Calculated properties

formula & space group & functional & remark & formation energy [eV per atom] & experiment \\
\hline
ZrNbTi2Si4 & Pmmm & DFT-PBE & - & -0.5 & - \\
Cd$_8$S$_3$Se$_5$ & #10 & DFT-PBE & doubtful: it includes the strain energy of another functional's geometry & -0.5 & - \\
Rb$_2$MgFe$_3$F$_{12}$ & #12 & PBE+U & - & -3.0 & - \\
B1 ZrN & - & DFT-PBEsol & - & -2.0 & formation enthalpy -365.5 kJ/mol, or -1.894 eV/atom (298 K) \\